BeCd2ZnTe4 in I-4 by PBEsol => cell volume per atom 29.0 Å^3/atom